First-principles data

We ran DFT (PBEsol) on the neutral point defect V(Ti) (site 3 of 4) in Ti9ZnIn2 (#123) (pure-element reservoirs, 24-atom supercell) and found that its energy of formation is 1.80 eV.
We ran r²SCAN+SOC on the neutral point defect V(Al) (next to 6 Al and 6 Nb) in TiNbAlN (#187) (pure-element reservoirs, 32-atom supercell) (remark: doubtful: it includes the strain energy of another functional's geometry) and found that its energy of formation is 3.08 eV.
We ran PET-MAD-S 1.6 (machine-learned potential) on the neutral point defect V(Sn) (site 2 of 2) in ScPt12Sn3 (#123) (pure-element reservoirs, 32-atom supercell) and found that its energy of formation is 2.26 eV.
When the neutral point defect Mo(Nb) in NbWMo2 (#123) (pure-element reservoirs, 32-atom supercell) is calculated with HSE06 hybrid DFT (remark: doubtful: it includes the strain energy of another functional's geometry), the energy of formation is 0.34 eV.